Simulation summary

When a Zn atom (bonded to 5 O; 2.39 Å from the defect) at interstitial H (charge +1; as a hydroxyl; nearest metals Zn at 2.4 Å, Zn at 2.5 Å, In at 2.7 Å, Ga at 2.7 Å and Zn at 2.8 Å) in a-InGaZnO₄ (cooling rate 3 K/ps) is calculated with r2SCAN (remark: not checked against measurements; a learned potential made the glass; includes a lasting rearrangement of the glass; without the cell's charged background, about 0.2 eV higher per unit of positive charge; with the core hole its sign may differ), the initial-state ΔBE(Zn 1s) vs. the Zn mean in the defect-free film is 0.08 eV and the initial-state ΔBE(Zn 1s) vs. the same atom without the defect is 0.10 eV. We ran B2GP-PLYP-D3(BJ)//ωB97X-D3(BJ) on the gas-phase dissociative ionization e⁻ + AsH2Me → AsHMe⁺ + H + 2 e⁻ (remark: not checked against measurements) and found that its Eth (thermochemical, 0 K) is 11.48 eV. We ran r2SCAN+rVV10 on the reaction Hf(hfac)* + 3 F* → Hf vacancy + HfF3(hfac)(g) at a top Hf atom (originally bonded to 5 F and 1 O) on a-HfO₂ with an areal fluorine density of 6.7×10¹⁴ cm⁻² (1.19 nm^2 surface supercell) (remark: not checked against measurements; a state may be metastable; one patch of a glass that a learned potential made; the surface is metastable, as it has a lower form) and found that its ΔE_des of the etch product is 4.74 eV. When the reaction Si-CH3 + HCl → Si-Cl + CH4 of one molecule with one Si-CH3 bond in amorphous carbon-doped silicon oxide (SiCOH) with a methyl/Si molar ratio of one third (represented by Si₃₀C₁₀O₅₅H₃₀) (for a single bond of 1.83 Å chosen as representative, the attacked Si having 3 O and 1 C nearest neighbours and the leaving C having 3 H and 1 Si at 110°, 110° and 112° to the bond, molecule adjacent prior to reaction) is calculated with r2SCAN+rVV10 (remark: the glass is a bond-switching model), the d(Si–C) between the attacked and leaving atoms is 1.83 angstrom, the distance between the attacked Si and the Cl of the molecule is 3.66 angstrom, the distance between the Cl of the molecule and the transferred H is 1.30 angstrom and the distance between the leaving C and the transferred H is 2.80 angstrom. We ran r2SCAN on the Σ11 (113)[1-10] symmetric tilt grain boundary in fluorite NiSi2 and found that its largest cavity radius, center to nearest nucleus is 2.31 angstrom. We ran HSE06 on r2SCAN geometries on an O atom (bonded to 1 In and 2 Ga; 3.52 Å from the defect) at an O vacancy holding one H (charge +1; as H on metal; the missing O was bonded to 4 In; nearest metals In at 2.1 Å, In at 2.2 Å, In at 2.3 Å, Ga at 3.3 Å and In at 3.6 Å) in amorphous In-Ga-O with In:Ga = 1:2 (remark: such values missed their lab check; a learned potential made the glass) and found that its ¹⁷O quadrupolar coupling constant C_Q is 6.62 MHz. When the gas-phase ion-pair formation e⁻ + TiF4(NCMe) → TiF4⁻ + MeCN⁺ + e⁻ (NCMe: acetonitrile) is calculated with ωB97M-V//ωB97X-D3(BJ) (remark: not checked against measurements), the Eth (thermochemical, 0 K) is 10.62 eV. We ran PBEsol + defect scattering theory on NiAl₃ in Pnma (remark: not checked against measurements) and found that its Δρ0 per at.% excess Al, Ni-vacancy-compensated, dilute limit is 16.7 uOhm cm and its residual resistivity per at.% of excess Ni (dilute limit, with Ni on Al's site as the compensating defect, at the 8d Al site) is 20.8 μΩ cm. We ran detailed balance with unit sticking on rev-vdW-DF2 on BH₂F adsorbed on the Mo(111) surface (remark: this method missed its lab check on binding energies) and found that its lg(k_des/s⁻¹) at T = 200 °C is -3.7, its lg(k_des/s⁻¹) at T = 300 °C is -0.1 and its lg(k_des/s⁻¹) at T = 400 °C is 2.4. When an Al atom (bonded to 3 H and N, and to O of the surface) of intact adsorbed AlH3(NEtMe2) on (101) face of alpha-cristobalite SiO₂ carrying 4.9 hydroxyls per square nanometre as single silanols (adsorbate coverage of 0.61 per nm²) is calculated with r2SCAN ΔSCF on r2SCAN+rVV10 geometries (remark: its lab check passed, but had no case like this; its calibration, in a metal, may not carry over), the Al 2p3/2 BE (vs. E_vac of the adsorbate-free surface, one-point calibration to experiment) is 78.55 eV. We ran RPBE on InP in F-43m (in biaxial tension in (100), equal strains in the plane, free along its normal) and found that its average biaxial true stress at 0.8% equibiaxial strain is 0.63 GPa, its average biaxial true stress at 2% equibiaxial strain is 1.53 GPa, its average biaxial true stress at 4% equibiaxial strain is 2.89 GPa, its average biaxial true stress at 6% equibiaxial strain is 4.07 GPa, its average biaxial true stress at 8% equibiaxial strain is 5.11 GPa and its average biaxial true stress at 10% equibiaxial strain is 6.03 GPa. When gaseous GeHBr3 (name: tribromogermane) is calculated with ωB97M-V//ωB97X-D3(BJ), the weight of Br-centered 4p orbitals in the vertical-ionization hole orbital is 100 % and the root-mean-square radius of the orbital emptied on vertical ionisation is 2.5 angstrom. We ran r2SCAN on a pair made of carbon replacing aluminum and carbon replacing oxygen in α-Al₂O₃ (charge -1, C1 symmetry, atom: the other of the defect's two C, with 1 C and 3 Al as neighbours) and found that its on-site force constant along the stiffest axis (all other atoms fixed) is 64.9 eV/Å², its intermediate principal value of the onsite force-constant tensor Φii (all other atoms clamped) is 28.4 eV/Å² and its on-site force constant along the softest direction (all other atoms fixed) is 14.1 eV/Å². When a freestanding (001)-oriented ZrO₂ thin film 3 cation layers thick, cut from the ferroelectric orthorhombic Pca2_1 phase (P along [001], double-sided H₂O adsorption (2 per face) with 1 H⁺ removed at P+ and re-adsorbed at P−, all per 27 Å² cell) is calculated with HSE06 on r2SCAN+rVV10 geometries (remark: not checked against measurements; rough, as the bare film leaves this phase), the H₂O uptake energy per cell with respect to the clean slab (negative values favor uptake) is -4.552 eV. When the reaction Ru(PhEt)(chd)* + O* → Ru(cyclo[C(CHCH3)CHCHCHCHCH])(chd)* + OH* on Ru(0001) precovered with 7.5 O per nm² (1.59 nm² cell, PhEt: ethylbenzene, chd: 1,3-cyclohexadiene) is calculated with rev-vdW-DF2, the length of the breaking C-H bond in the transition state is 1.53 angstrom, the transition-state H–O distance for the bond being formed is 1.12 angstrom, the absolute value of the transition-state imaginary frequency, frozen slab is 891 cm⁻¹, the transition-state net Bader charge of the adsorbate is -0.06 e and the ZPVE correction to the forward barrier height is -0.10 eV. We ran ωB97M-V//ωB97X-D3(BJ) on gaseous Mn(MeCp)(CO)3 (name: tricarbonyl(methylcyclopentadienyl)manganese) and found that its E(cation//cation) − E(cation//neutral) is -0.44 eV.